monoclinic HfO2 in P21/c, Co-for-Hf substitution (Co(Hf)), charge -1, spin 2, about C1 symmetry, nucleus: O with 3 Hf at 2.12 to 2.22 Å and 1 Co at 2.17 Å, 2.17 Å from the atom with the most spin
functional: HSE06 hybrid DFT
net p spin on the atom (in its PAW sphere): 0.073 electrons

low quartz (SiO2), F–Al complex (F(O)–Al(Si)), charge +1, spin 1/2, about C1 symmetry, nucleus: O with 2 Si at 1.60 to 1.62 Å, 5.03 Å from the atom with the most spin
functional: HSE06 hybrid DFT
remark: HSE06, which gave the structure, may spread the hole too far
net p spin on the atom (in its PAW sphere): 0.016 electrons